Calculated properties

compound & symmetry & theory & remark & alloy formation enthalpy from the P$\bar{3}$m1 parent compounds CaMg$_{2}$Sb$_{2}$ and SrMg$_{2}$Sb$_{2}$ [meV/atom] \\
\hline
SrCa$_{2}$Mg$_{6}$Sb$_{6}$ & P$\bar{3}$1m, no. 162 & sX-LDA & doubtful: it includes the strain energy of another functional's geometry & 3.262 \\